Calculated properties

At the transition-state theory with Eckart tunneling on r2SCAN-D4//ωB97X-D3(BJ) level, the gas-phase abstraction Ru(acac)2(CO)2 + OH → Ru(CH3C(O)CHC(CH2)O)(acac)(CO)2 + H2O (acac: acetylacetonate) (remark: not checked against measurements; overstated, as the saddle lies below the reactants) shows a log₁₀[k∞(100 °C)/(cm³ molec⁻¹ s⁻¹)] of -9.4, a log₁₀[k∞(200 °C)/(cm³ molec⁻¹ s⁻¹)] of -10.0, a log₁₀[k∞(300 °C)/(cm³ molec⁻¹ s⁻¹)] of -10.5 and a log₁₀[k∞(400 °C)/(cm³ molec⁻¹ s⁻¹)] of -10.9.
According to DFT-r2SCAN, Ir at the Ce position in ceria (cerium(IV) oxide) (remark: this charge state isn't settled) has a nearest-neighbor Ir-O distance (charge state +7) of 1.86 Å, a displacement of Ir from the lattice site in charge state +7 of 0.56 Å, a nearest-neighbor Ir-O distance (charge state +6) of 1.88 Å, a displacement of Ir from the lattice site in charge state +6 of 0.54 Å, a nearest-neighbor Ir-O distance (charge state +4) of 1.97 Å and a displacement of Ir from the lattice site in charge state +4 of 0.39 Å.
At the r2SCAN+rVV10 level, AsH3 adsorbed on the clean Ta(110) surface (coverage 0.81 per nm², reacted: split into As (on Ta) and 3 × H (on Ta), 3 As-H bonds opened) shows a Bader net charge of the original adsorbate of -2.81 e and a ΔΦ of 0.00 eV.
At the LAK with a full core hole on r2SCAN geometries level, an O atom (neighbours In at 2.16 Å (which has 6 O), In at 2.17 Å (6 O), In at 2.19 Å (5 O), In at 2.20 Å (5 O); 2.98 Å from the defect) at an O vacancy (charge +2; the missing O was bonded to 2 In and 2 Zn; nearest metals In at 2.3 Å, In at 2.6 Å, Zn at 2.7 Å, Zn at 3.0 Å and Zn at 3.1 Å) in amorphous In-Ga-Zn-O (In:Ga:Zn = 2:1:3) (broadening of 1 eV, energy axis shifted so the ZnO peak matches experiment) (remark: not checked against measurements; a learned potential made the glass) shows an O K-edge absorption intensity at the top of peak 1 of 3 (as a cross section) of 1.17 Mb, a σ_peak (O K-edge, 2nd of 3 peaks) of 0.72 Mb and an O K-edge absorption cross section at the 3rd of 3 peaks of 0.59 Mb.
According to r2SCAN+rVV10, the reaction Ge-Ge + HF → Ge-F + H-Ge of one molecule with one Ge-Ge bond in GeSe (amorphous) (at one 2.59 Å bond picked for a low transition state, with the attacked Ge bonded to 2 Se and 1 Ge, and the leaving Ge to 3 Se and 1 Ge at angles of 107°, 116° and 122° to the bond, with the molecule beside it, before it reacts) (remark: a learned potential made the glass) has a Bader charge on Ge at the site of attack of 0.60 e, a Bader charge on the leaving Ge atom of 0.65 e, an AIM charge on the fluorine atom from the reactant molecule of -0.81 e and a Bader charge on the transferred H atom of 0.69 e.
According to r2SCAN+rVV10, the reaction O-H* + GeF4 → O-GeF3* + HF (first ligand exchange) on hydroxylated monoclinic HfO2(-111), with 2.3 terminal OH and 2.3 bridging OH per nm² (A_cell = 1.31 nm²) (remark: not checked against measurements; other bonds change too) has a reactant adsorption energy (negative if bound) of -3.27 eV.
According to LAK on r2SCAN geometries, a Ga atom (bonded to 4 O at 1.81 to 1.90 Å) in amorphous In-Ga-Zn-O (In:Ga:Zn = 3:2:1) (pristine structure from quench run 7) (remark: such values missed their lab check; a learned potential made the glass; the sign means little, as η is near 1) has a ⁷¹Ga quadrupole coupling constant (C_Q) of 13.3 MHz.
At the harmonic transition-state theory on optB88-vdW//rev-vdW-DF2 level, the reaction AlH3(N(CH3)3)* → AlH3* + N(CH3)3* on Al-terminated RuAl(100) precovered with 13.0 F per nm² (slab cell with a surface area of 1.07 nm²) (remark: the same calculation in rev-vdW-DF2 missed its lab check on clean surfaces' barriers; the surface itself rearranges; the layer rearranges into a higher form than its reference, and a lower one may exist; only an estimate, as no saddle converged; may be too fast, as any rise to the separated fragments isn't counted) shows a decadic logarithm of the reactive sticking coefficient at 300 °C in the absence of blocking by the layer of -0.4.
According to DD-PBE0, interstitial H in non-crystalline InGaZnO4 (Δμ = 0 relative to ½H2, EF = CBM, sample 8 with 168 atoms) (remark: a learned potential made the glass; the activation energy is too high, to judge by measurements; corrected for the glass's own relaxation) has a combined formation (lowest) and long-range migration energy, E_f + Eb, in the +1 charge state of 0.72 eV.
According to r2SCAN-D4/SMD//B3LYP-D4, the aqueous-phase reaction Ga(OH)F(H2O)-NHGa(OH)2(H2O) + H2O2 breaking the Ga-N bond but not the O-O bond of H2O2 (cluster model of GaN) (3 additional explicit water molecules, 1 M etchant, pathway in which the metal first binds the incoming group) (remark: this method missed its lab check; the change with temperature is unreliable; the metal has fewer neighbors than in many solids, so may react far more easily than its film; the metal may hold too few waters; ωB97M-V's barriers on metals are below measured ones; forms with a further bridge, which can be much lower, were left out) has a decadic logarithm of the Eyring–Polanyi rate per bond in s⁻¹ at 80 °C with etchant at 1 mol dm⁻³ of 2.5.
At the r2SCAN+rVV10 level, a single Zr adatom at a close-packed step of Al(100) (remark: this method missed its lab check on metal adatoms; the adatom is metastable, as it's lower once it enters or rearranges the surface) shows an adatom adsorption energy at the lower step edge, referenced to the isolated atom (negative if bound) of -5.129 eV.
According to DFT-r2SCAN, Rh on Ba's site in tetragonal BaTiO3 (P4mm) (remark: the perfect host is probably unstable at 0 K; the spin is unsure) has a number of unpaired spins in charge state +3 of 0.0, a number of unpaired spins in charge state +2 of 1, a number of unpaired spins in charge state +1 of 0.0, a number of unpaired spins in charge state 0 of 1, a number of unpaired spins in charge state -1 of 0.0 and a m_loc(Rh), q = +2, PAW-sphere projection of 0.64 Bohr magnetons.
According to PBEsol with a finer k-mesh on r2SCAN+rVV10 geometries, a short-circuited TiN(111)/HfO2(001)/TiN(111) capacitor with a polar Pca2_1 film and N-terminated electrodes (d = 8 cation planes, B1-phase TiN strained to be commensurate with the film, one domain, abrupt junctions, P referred to the cubic fluorite parent phase) (remark: the same calculation in r2SCAN+rVV10 missed its lab check; an electrode reconstructed; includes any change in the interface's bonding) has an n-type Schottky barrier for P away from the electrode relative to P toward it of -1.78 eV.
According to r2SCAN+rVV10 on rescaled r2SCAN geometries, C trapped at a vacancy of Ti in TiAlN2 (I41/amd) (C next to 1 N, one Al atom moved from its own site to a site of Ti, host N displaced off the lattice sites, including the vacancy's formation, C taken from diamond, removed Ti referred to the pure element) (remark: not checked against measurements; a site further from the vacancy may bind it more) has a solution energy without ZPE correction of 7.10 eV.
At the DFT-HSE06 level, S hopping between interstitial positions in zinc blende gallium(III) phosphide (F-43m) (path: the lowest for long-range travel, charge 0) (remark: not checked against measurements) shows a lowest principal value of the migration dipole tensor, P_saddle − ⟨P_ground⟩ with the ground state averaged over its orientations (positive when it dilates the lattice) of -5.8 eV, an intermediate principal value of the saddle-point elastic dipole tensor relative to the orientation-averaged ground state (positive = expansive) of 4.5 eV and a maximum eigenvalue of the elastic dipole difference P_saddle − ⟨Pgs⟩, with ⟨ ⟩ the average over orientations (positive = expansive) of 5.6 eV.
At the PBEsol on rescaled r2SCAN geometries level, the F-F pair (F off-centre on a vacant Ru site) in Ru (P63/mmc) (96-site supercell, 2.60 Å apart, on lattice sites 4.27 Å apart, sharing 3 host neighbours, each F beside 3 Ru) (remark: the same calculation in r2SCAN missed its lab check on indium's pairs in Cu and Ag; may include binding to the vacancy beside F) shows a binding energy (positive for attraction) of 0.112 eV.